DFT results

Bi2FePdO6 (space group P-1, no. 2) was studied in r²SCAN+U+rVV10, where its largest local moment equals 3.91 Bohr magnetons, its saturation magnetisation μ_0M_s equals 0.00 T and its energy by which FM order is favored over the best competing order equals -1 meV per magnetic atom.